When Li2BaEuF6 in Fm-3m is calculated with r2SCAN+U, with Eu²⁺ and U = 5 eV, the lowest-lying empty 4f level position calculated with r2SCAN + Hubbard U is 14.3 eV and the position of the highest occupied 4f level (r2SCAN+U) is 3.2 eV.
When EuPdAs in P6_3/mmc is calculated with r2SCAN+U, with Eu²⁺ and U = 5 eV, the lowest-lying empty 4f level position calculated with r2SCAN + Hubbard U is 9.4 eV and the position of the highest occupied 4f level (r2SCAN+U) is -1.0 eV.
We ran r2SCAN+U, with Eu²⁺ and U = 5 eV on CaEu3N2Br2 in Cm and found that its lowest-lying empty 4f level position calculated with r2SCAN + Hubbard U is 10.6 eV and its position of the highest occupied 4f level (r2SCAN+U) is 0.6 eV.
When Eu3(OH)F5 in Cm is calculated with r2SCAN+U, with Eu²⁺ and U = 5 eV, the lowest-lying empty 4f level position calculated with r2SCAN + Hubbard U is 13.9 eV and the position of the highest occupied 4f level (r2SCAN+U) is 3.3 eV.